Computed values

Task: estimate the DFT (r2SCAN) result for hexagonal ThTiGe3 (P63/mmc).
Answer: r²SCAN work of adhesion Wad with MgO(001) 0.44 J m⁻², r2SCAN interfacial energy with MgO(001) 1.76 J m⁻² and wetting ratio on MgO(001) (r2SCAN) 0.20

Q: What does DFT (r2SCAN) give for tetragonal Zr4MnCu (P4/mmm) (partner: MgO(001), face: (0 0 1))?
A: The r²SCAN work of adhesion Wad with MgO(001) is 1.88 J m⁻².

Q: What does DFT (r2SCAN) give for FeAlSi (I4mm)?
A: The r²SCAN work of adhesion Wad with MgO(001) is 1.51 J m⁻².

Q: What does DFT (r2SCAN) give for rocksalt ScBi (Fm-3m)?
A: The r²SCAN work of adhesion Wad with MgO(001) is 0.37 J m⁻², the r2SCAN interfacial energy with MgO(001) is 1.24 J m⁻² and the wetting ratio on MgO(001) (r2SCAN) is 0.36.

Q: What does DFT (r2SCAN) give for cubic ordered InSb0.25As0.75 (P-43m)?
A: The r²SCAN work of adhesion Wad with MgO(001) is 0.12 J m⁻² and the wetting ratio on MgO(001) (r2SCAN) is 0.12.